{"compound": "Ge-Si bond oxidation by H₂O₂ + HCl in water (SiGe, cluster model GeH₂(OH)-SiH₃)", "system": "1 mol dm⁻³ preassociated etchant, 3 further water molecules treated explicitly, oxidation in more than one elementary step", "method": "PBE0-D3(BJ)/SMD//B3LYP-D4", "remark": "this method missed its lab check; no saddle was found, so a constrained structure stands in for it", "Gibbs energy of the second transition state relative to the separated reactants (Ge-Si breaks, 25 °C) [kJ/mol]": 77.9}